{"compound": "Na2SnBr4", "space_group": "Cmmm", "method": "PBEsol", "electron effective mass [m_e]": 0.53}